{"compound": "AuMgCe", "space_group": "#189", "method": "DFT (r2SCAN)", "formation energy [eV atom⁻¹]": -0.65}
{"compound": "CrUO4", "space_group": "Pbcn", "method": "DFT (r2SCAN)", "formation energy [eV atom⁻¹]": -3.10}